Crystal  Case  Method  Remark  Result
a free-standing (001) film of 4 cation layers cut from tetragonal (P42/nmc) HfO2  indexed on a 3.6 × 3.6 × 5.2 Å cell, in-plane lattice relaxed, with areas as cut, bare  HSE06 on r2SCAN+rVV10 geometries  not checked against measurements; the film left that phase as it relaxed, and what it became depends on the search  slab energy in excess of the bulk crystal divided by the total area of both surfaces 0.768 J m-2; energy above the bulk monoclinic (P21/c) polymorph 459.4 meV per cation; absolute electrostatic potential energy difference between the vacuum regions on either side of the slab 0.00 eV
unsupported (001) nanosheet comprising 6 cationic layers of orthorhombic Pca21-Hf0.5Zr0.5O2  polar axis along c, alternating Hf/Zr layers, 1 OH⁻ added to the positive face and 1 H⁺ to the negative face per 1×2 cell (53 Å²)  r2SCAN+rVV10  not checked against measurements; includes the effect of the field from its faces' net charge  slab energy in excess of the bulk crystal and free H2O at 0 K, divided by the total area of both surfaces 1.761 J m-2; energy with respect to the bulk monoclinic (P21/c) phase and isolated H2O at 0 K 523.8 meV per cation